r²SCAN run on B3 Si1 Y2 (space group Fmmm) finished: states at the Fermi level = 0.25 per eV per atom
r²SCAN run on Mg6IrIn2 (space group P-62m) finished: states at the Fermi level = 0.30 per eV per atom
r²SCAN run on La1 P1 Rh1 (space group P2₁3) finished: states at the Fermi level = 0.41 per eV per atom
r²SCAN run on Ba1 In2 Sr4 (space group R3̄m) finished: states at the Fermi level = 0.17 per eV per atom